compound; symmetry; case; functional; E_vac − E_VBM [eV]
Bi2O3; C2/c; (10-1) facet; r2SCAN+rVV10; 5.17
RhAlO3; R3c; (11-20) facet; DFT (r2SCAN); 5.73